DFT results

[DD-PBE0 on HSE06 geometries] InGaZnO4 (IGZO) (P2/m), platinum substituting for gallium, Ga and Zn ordered in rows, charge +2, spin 1/2, about C1 symmetry, nucleus: Pt with 5 O at 1.85 to 2.03 Å, part of the defect and with the most spin: Voronoi spin population of the atom = 0.454 electrons